{"compound": "InGaZnO4 in the amorphous state", "system": "Ga atom (with a share of the trapped electrons; neighbours O at 1.93, 1.94 and 2.05 Å; nearest metal Zn at 2.70 Å; 1.95 Å from the defect) at an O vacancy holding one H (charge -1; as H on metal; the missing O was bonded to 1 In, 2 Ga and 1 Zn; nearest metals Ga at 2.0 Å, Zn at 2.0 Å, Ga at 2.2 Å, In at 2.4 Å and Zn at 3.3 Å)", "method": "HSE06 on r2SCAN geometries", "remark": "such values missed their lab check; a learned potential made the glass; it may ionize in a larger cell; metals trap two of the electrons, and in HSE06 such forms are almost never as stable as charge +1", "quadrupole coupling C_Q of ⁷¹Ga [MHz]": 30.8, "field-gradient asymmetry η": 0.41}